DFT results

Pd8ZnIn2, (110) slab, thickness: approx. 12 Å, indexing: ordered cell, substitution: Hg for outermost In; HSE; mean density of states in a window of roughly ±0.2 eV centred on EF: 0.250 states/eV per atom